DFT results

compound, space group, system, theory, remark, result
fergusonite lanthanum niobate, -, "vanadium incorporated on the Nb sublattice, 1 of 4 replaced", DFT (PBEsol), -, substitution energy 1.01 eV
(100) V₇Mo₂ surface, C2/m, slab thickness = 4.5 Å, r2SCAN meta-GGA, -, work function 3.64 eV
In8P4As3Sb, P3m1, "neutral In-on-P antisite (site 4 of 4), 48-atom cell, from the pure elements", r2SCAN+D4, doubtful: it includes the strain energy of another functional's geometry, energy of formation 2.13 eV
Mo₄Pd₅Pt₃, C2, -, SevenNet-0 (machine-learned potential), -, mean atomic volume 15.3 A^3/atom
(110) ScZrN₂ surface, P4/mmm, slab thickness = 9.0 Å, r2SCAN meta-GGA, -, surface energy per unit area 1.50 J/m2
BaPbSr₂Hf₂S₈, Amm2, -, PET-OMat-S (machine-learned potential), -, maximum zone-centre vibrational frequency of the computational cell 464.5 1/cm
Cs₄Cu₂SbBi, Amm2, "Zn incorporated on the Cu sublattice (Zn_Cu), doped with 25% zinc", PBEsol+U, "doubtful: the moment doesn't fit the electron count, so bands are partly filled on this k-mesh", calculated largest eigenvalue gap in the neighborhood of the Fermi level 0.413 eV; calculated ε(lowest unoccupied) − ε(highest occupied) 0.000 eV
Mg3Pt12Ag, P4/mmm, "Li substituting for Mg (site 1 of 2), 1 in 6", SevenNet-l3i5 (machine-learned potential), -, substitution energy 0.74 eV